Within r2SCAN meta-GGA, ordered Mg₀.₈Zn₀.₂S (No. 4) is found to have a total magnetic moment per atom of 0.00 μB per atom.

Within r2SCAN meta-GGA, Zr₈Cu₃N₁₂ (No. 166) is found to have an enthalpy of formation of -1.34 eV atom⁻¹.

Within r²SCAN+rVV10, AuPO₃ (No. 15) is found to have a K0 of 36 GPa.

Within r2SCAN meta-GGA, Zr₈In₃N₉(0001) surface (No. 166) is found to have a surface energy per unit area of 0.30 J m-2.

Within r2SCAN meta-GGA, Zn₁₇YCa(11-20) surface (No. 160) is found to have a surface energy per unit area of 1.12 J m-2.

Within r2SCAN meta-GGA, the (100) surface of Cs30CdGe32 (P2) (remark: perhaps lowered by a distortion) is found to have a surface energy per unit area of 0.21 J m-2.

RhNiMg₂Sb₂ (No. 115) was studied in r2SCAN meta-GGA, where its mean atomic volume equals 19.1 Å³/atom.

tin niobate (No. 15) was studied in r2SCAN meta-GGA, where its enthalpy of formation equals -2.59 eV atom⁻¹.

Within DFT (PBEsol), NbNi6IrPt3ZnAl8 (Imm2) is found to have an enthalpy of formation of -0.68 eV atom⁻¹.

Sc₆K₂Te₉ (No. 193) was studied in r²SCAN+rVV10, where its shear modulus of elasticity equals 20 GPa and its elastic modulus (E) equals 51 GPa.

PtBa₃N(0 1 0) surface (No. 63) was studied in r2SCAN meta-GGA, where its surface energy per unit area equals 0.29 J m-2.

Within r2SCAN meta-GGA, ordered CuBSe₀.₅S₁.₅ (No. 5) is found to have a total magnetic moment per atom of 0.00 μB per atom.

Within r²SCAN+rVV10, SnCaS₂ (No. 166) is found to have a K0 of 62 GPa.

ordered CuIn₀.₅Al₀.₅Se₁.₅S₀.₅ (No. 1) was studied in r2SCAN meta-GGA, where its enthalpy of formation equals -0.69 eV atom⁻¹.

Within r2SCAN meta-GGA, WV₂Si (No. 131) is found to have a K0 of 239 GPa.

Within an optimally tuned hybrid with spin-orbit coupling, BiScSnO6 (P42nm) is found to have a computed band gap of 2.84 eV.

NbRhCa₂O₆ (No. 14) was studied in HSE06 hybrid DFT, where its mean atomic volume equals 11.6 Å³/atom.

Hf₁₂MgN₆S₁₂ (No. 162) was studied in r2SCAN meta-GGA, where its shear modulus of elasticity equals 51 GPa and its elastic modulus (E) equals 130 GPa.

Within HSE06 hybrid DFT, Bi12HfO20 (P1) is found to have a computed band gap of 3.50 eV.

lithium pentafluorooxotellurate(VI) (No. 2) was studied in r2SCAN meta-GGA, where its shear modulus of elasticity equals 5 GPa and its elastic modulus (E) equals 14 GPa.

Within DFT (PBEsol), the (0001) surface of Hf6Pb3C4 (P63/mmc) is found to have a WF of 4.73 eV.

Within r2SCAN meta-GGA, Te₂₀O₄₁ (No. 1) is found to have an energy above the convex hull of competing phases of 22 meV per atom and a cohesive energy of 3.68 eV atom⁻¹.

Within r2SCAN meta-GGA, Ti₆Zr₂N₈Te (No. 65) is found to have a density of 5.12 g/cm^3, an energy above the convex hull of competing phases of 103 meV per atom, a cohesive energy of 6.46 eV atom⁻¹ and a D(EF) of 0.27 per eV per atom.

Within r2SCAN meta-GGA, GaHf4S8 (R-3m) is found to have an enthalpy of formation of -1.61 eV atom⁻¹.